| Formula | Method | Remark | Result |
|---|---|---|---|
| reaction Mo((CH3)3CN)(N(CH3)2)2* → Mo(N(CH3)2)2* + (CH3)3CN* on Mo(321) | rev-vdW-DF2 | - | breaking Mo-N bond distance at the TS 2.51 Å; magnitude of the imaginary vibrational wavenumber at the saddle point, slab kept rigid 67 cm-1; net Bader charge of the adsorbate at the transition state -1.23 e; ZPE correction to the forward barrier -0.04 eV |
| reaction Mo(N(CH3)2)2N* + H* → Mo(N(CH3)2)N* + HN(CH3)2* on Mo/N-terminated β-Mo2N(001) | rev-vdW-DF2 | the saddle is only one stage's, and another may be higher; DFT didn't follow the whole path | breaking Mo-N bond distance at the TS 2.19 Å; N-H bond length in the transition state (forming bond) 1.35 Å; magnitude of the imaginary vibrational wavenumber at the saddle point, slab kept rigid 1088 cm-1; net Bader charge of the adsorbate at the transition state -0.68 e; ZPE correction to the forward barrier 0.03 eV |